Simulation summary

r2SCAN gives a neutral Sn vacancy (site 2 of 2) in Cd3ZnSn2O8 (space group Pm) (28-atom cell, from the pure elements) a defect formation energy of 11.34 eV.
PBEsol predicts that neutral interstitial K (Kᵢ) in KLiHgF₆ (space group P312) (27-atom supercell, referenced to the pure elements) has a defect formation energy of -5.12 eV.
HSE06 predicts that a substitutional P impurity at the O site (P_O) (5-fold site) in Mg₆ZrO₈ (space group Fm-3m) (1 in every 32 substituted) has a substitution energy of 7.22 eV.
PBEsol predicts that a substitutional Cd impurity at the Mn site (Cd_Mn) in VCr₂Mn (space group I4/mmm) (1 in every 8 substituted) has a density of states within about 0.4 eV of the Fermi level of 0.828 states/eV per atom.
PET-OMat-S (machine-learned potential) gives Cs2LiDyBr6 (space group P4/mmm) a bulk modulus of 15 GPa.
r2SCAN predicts that a (11-20)-oriented TlCrOsO₆ surface (space group P312) (5.1-Å-thick slab) (remark: doubtful: it includes the strain energy of another functional's geometry) has a surface energy of 0.03 J/m2.
HSE06 gives a neutral Ba-site vacancy (V_Ba) in cubic BaOsO₃ (calculated in a cell of 35 atoms) a density of states within about 0.4 eV of the Fermi level of 0.126 states/eV per atom, a spin polarisation near the Fermi level of -97.34 % and a largest spin moment on one atom of 1.283 μB.
HSE06 gives Ti2HgBr4 (space group C2/m) (remark: doubtful: it includes the strain energy of another functional's geometry) an energy of formation of -1.11 eV/atom.
LDA gives a substitutional Cl impurity at the Te site (Cl_Te) (next to 6 Te) in PbTe₃ (space group P4/nmm) (1 in every 24 substituted) (remark: doubtful: it includes the strain energy of another functional's geometry) a substitution energy of -0.77 eV.
r²SCAN+D3(BJ)-ATM+SOC gives the (11-20) surface of SrPdSb (space group P-6m2) (11.3 Å film) a density of states within about 0.2 eV of the Fermi level of 0.583 states/eV per atom.
PBEsol predicts that a (010)-oriented Ga₂SSeTe surface (space group Cm) (5.8-Å-thick slab) has a surface energy of 0.39 J/m2.
PBEsol gives a substitutional Ir impurity at the Ru site (Ir_Ru) in Ti₄RuAlN₂ (space group P-6m2) (1 in every 4 substituted) a density of states within about 0.4 eV of the Fermi level of 0.541 states/eV per atom.
sX-LDA predicts that a (010)-oriented Pb₂HgO₂Cl₂ surface (space group C2/m) (5.8-Å-thick slab) has a calculated smallest direct gap of 3.182 eV.
TASK predicts that a (100)-oriented film of Rb₂AuCuTe₂ (ca. 8 Å thick, in the ordered crystal's own setting) has a calculated smallest direct gap of 2.175 eV.
PBEsol predicts that a (100)-oriented SrMgAu₅ surface (space group I-4m2) (3.6-Å-thick slab) has a work function of 4.82 eV.
HSE06 gives a nanosheet of ZrSnPtS₆ (space group Cm) (thickness 1 layer) (remark: doubtful: it includes the strain energy of another functional's geometry) an energy of formation of -0.85 eV/atom.